Calculated properties

| Compound | System | Theory | N↑ − N↓ in the atom's Voronoi cell [electrons] |
|---|---|---|---|
| m-HfO2 | W_Hf–Al_Hf pair, charge -2, spin 3/2, about C1 symmetry, nucleus: Hf with 7 O at 2.02 to 2.27 Å, 3.36 Å from the atom with the most spin | r²SCAN on HSE06 geometries | 0.014 |